Computed values

PbPtNpO6 (lead platinum neptunium oxide) (P-31c, trigonal) | r²SCAN | nearest neighbours (Pt–O): 2.02 Å | nearest neighbours (Np–O): 2.08 Å | nearest neighbours (Pb–O): 2.52 Å